Simulation summary

Formula; Space group; Case; Functional; Result; expt.
Cl6 Cs1 Pt1 Rb1; F-43m, no. 216; -; DFT (PBEsol); calculated band gap 1.91 eV; -
Al6 Co1; -; thin (001)-oriented layer, about 13 Å thick; r2SCAN meta-GGA; density of states within about 0.2 eV of the Fermi level 0.400 states/eV per atom; -
MnS2; P-1; -; PBE+D3(BJ); lowest optical phonon at the zone centre (negative if imaginary) 174.1 cm⁻¹; -
SbVTe4; Pmn21; (100) surface, 3.6 Å film; DFT (PBE); ionization potential 4.93 eV; -
C1 O1 Sc2; P-6m2, no. 187; neutral Li interstitial defect (Liᵢ), 32-atom cell, from the pure elements; PET-OMAD-S (machine-learned potential); formation energy 0.43 eV; -
Pt2SiGe; Pmc21; (010) surface, 18.3 Å film; DFT (PBE); "mean distance to the nearest neighbour 2.430 Å; distance between the film's outermost nuclei 16.80 Å; shortest distance between two atoms 2.342 Å"; -
C1 Ta1; P6₃mc, no. 186; neutral C vacancy (VC) (site 1 of 2), 32-atom cell; DFT (PBEsol); density of states within about 0.4 eV of the Fermi level 0.411 states/eV per atom; -
ordered ZnS₀.₅Se₀.₅(11-20) surface; P3m1, no. 156; 9.9 Å film; HSE06+D3(BJ)-ATM; electron affinity 3.39 eV; -
CuAu-type LiBi; -; -; DFT (PBEsol); volume 23.1 Å³/atom; -
ordered Ga₁.₅Al₀.₅O₃; R3, no. 146; neutral Al vacancy (VAl), 40-atom cell; PW91; "net spin moment of the cell 3 μB; largest spin moment on one atom 0.525 μB"; -
Al2 As1 In1 Sb2; Cm, no. 8; -; revTPSS; electron effective mass 0.08 m_e; -
wurtzite GaAs(11-20) surface; -; 6.0 Å film; HSE06@PBE; electron affinity 4.25 eV; GaAs (cubic, F-43m): electron affinity 4.07 eV